At the r²SCAN on HSE06 geometries level, a complex of a Ge-on-Al substitution and a native O interstitial in α-Al2O3 (charge 0, spin 1/2, about C1 symmetry, nucleus: O with 1 O at 1.85 Å and 3 Al at 1.85 to 2.01 Å, part of the defect and with the most spin) (remark: this charge is never the stable one) shows a quadrupolar coupling constant χ of oxygen-17 of -6.36 MHz and a spin density integrated over the atom's Voronoi cell of 0.502 electrons.
According to r²SCAN on HSE06 geometries, a complex of a C-on-O substitution and a F-on-O substitution in monoclinic ZrO2 (charge 0, spin 1/2, on the O site with 4 Zr at a mean 2.21 Å and the O site with 3 Zr at a mean 2.09 Å, about C1 symmetry, nucleus: O with 4 Zr at 2.14 to 2.30 Å, 2.75 Å from the atom with the most spin) (remark: this charge is never the stable one; the sign means little, as η is near 1) has a quadrupolar coupling constant χ of oxygen-17 of -0.63 MHz.